Computed values

* antiparallel BL HfS2 in the AbC AcB → AbC BaC sliding transition, under a vertical pressure of 8 GPa, sites lettered from the bottom, anions in capitals: rev-vdW-DF2 (remark: not checked against measurements; sensitive to the choice of valence shells) sliding barrier ΔE 54.37 meV per unit cell, lateral sliding barrier divided by the in-plane cell area 4.798 meV Å⁻², max. interlayer shear stress 1150 MPa
* bilayer of α-In2Se3-type In2S3 (fourfold side up) on α-In2Se3-type In2S3 (fourfold side down) sliding from AbBcA BaCcB to AbBcA CbAaC stacking, sites lettered from the bottom, anions in capitals: LDA (remark: not checked against measurements; a layer's own planes slip at some shifts, so it may keep its form only by symmetry; a change to the β form may be easier than sliding) sliding barrier ΔE 22.70 meV per unit cell, lateral sliding barrier divided by the in-plane cell area 1.792 meV Å⁻²
* R-type (parallel) bilayer InSe sliding from the AbbA BccB state to the AbbA CaaC state, under a vertical pressure of 8 GPa, sites lettered from the bottom, anions in capitals: optB86b-vdW (remark: not checked against measurements; sensitive to the choice of valence shells) sliding barrier ΔE 114.71 meV per unit cell, lateral sliding barrier divided by the in-plane cell area 8.188 meV Å⁻², max. interlayer shear stress 1887 MPa
* antiparallel BL SnS2 in the AbC AcB → AbC BaC sliding transition, under a vertical pressure of 2 GPa, sites lettered from the bottom, anions in capitals: rev-vdW-DF2 (remark: not checked against measurements; sensitive to the choice of valence shells) sliding barrier ΔE 39.38 meV per unit cell, lateral sliding barrier divided by the in-plane cell area 3.365 meV Å⁻², max. interlayer shear stress 795 MPa